1. P5 Zr1 in No. 11: DFT (r2SCAN) plasma energy 1.62 eV, square root of the mean-square Fermi velocity 2.65 ×10⁵ m/s, λ × ρ0 59.1 ×10⁻¹⁶ Ω m², lowest plasma frequency ωp 1.32 eV, largest principal value of ωp 1.86 eV, ρ0λ along the best axis 48.4 ×10⁻¹⁶ Ω m²